Calculated properties

[CCSD(T)//PBE0-D3(BJ)] gas-phase reaction Cu(C5Me5) → Cu + C5Me5 (remark: not checked against measurements; the program warned about an electronic state): bond strength as the dissociation enthalpy at T = 298 K = 225.5 kJ mol⁻¹